| Crystal | Symmetry | Case | Method | Remark | Result |
|---|---|---|---|---|---|
| bond cleavage in Ta(NH3)Br3* yielding Ta(NH3)Br2* + Br* on ε-TaN(10-11) terminated by N atoms | - | - | rev-vdW-DF2 | this method missed its lab check | Ea from the adsorbed reactant 0.17 eV |
| tetragonal YCu2Ge2 | I4/mmm | r2SCAN lattice parameters and atomic positions | LAK + Boltzmann transport with a constant mean free path | the same calculation in r2SCAN missed its lab check | apparent charge-carrier density from the modulus of the mean Hall constant at 295 K 1.91 ×10²² cm⁻³; μH(295 K) per nm of mean free path 1.78 cm²/Vs |
| a-Al2O3 slab with 7.2 surface OH per nm² | - | H2 adsorbed on a full inhibitor layer of HCOOH (bound by HCOOH + OH* → CHO2* + H2O; 4.5 per nm²), 1.11 nm² periodic slab model | ωB97M-V//r²SCAN+rVV10 | r2SCAN+rVV10 missed its lab check on layers' densities and losses; one patch of a glass that a learned potential made; the slab has a lower form | molecular ΔE_ads (negative for binding) -0.10 eV |
| gaseous SiCl3(OH)⁺ | - | doublet, cation of: trichloro(hydroxy)silane | ωB97X-D3(BJ) | - | zero-point energy 0.529 eV; lowest harmonic frequency 112 cm^-1; max. harmonic vib. freq. 3874 cm^-1 |